Calculated properties

* α-cristobalite SiO2(101) with 4.9 single silanols per nm², band of the O-H stretch of OH bonded to two Hf (one mode per cell) at the reacting site after the step Hf-O-H* + HfCl4 → Hf-O-HfCl3* + HCl (earlier: HfCl4 binds at O-H and loses Cl as HCl, then H2O replaces the grafted group's Cl with OH, releasing HCl (three times)), 1.6 nm² cell: r2SCAN+rVV10 (remark: the product may have lower forms) mean length of the stretching bonds 0.963 Å, Cartesian force constant between the bond's two atoms (along the bond) 49.4 eV/Å²
* β-Si3N4(0001) with 6.0 NH2 and 6.0 NH per nm², band of the antisymmetric N-C stretch of CH3 bonded to N (mixed with the skeletal bend at Si bonded to two C and two N; rock of CH3 bonded to N; one mode per cell) at the reacting site after the step N-H* + SiMe3(NMe2) → N-SiMe2(NMe2)* + CH4, 1.5 nm² cell: DFT-PBEsol (remark: the product may have lower forms) mean length of the stretching bonds 1.447 Å
* Si(110) covered with hydrogen except at the reacting site, band of the Ge-H stretch of GeH3 bonded to Si (one mode per cell) at the reacting site after the step GeH4(g) → GeH3* + H* (at two bonded surface atoms (bare Si and bare Si)), 1.3 nm² supercell: DFT-PBEsol (remark: the product may have lower forms) mean length of the stretching bonds 1.533 Å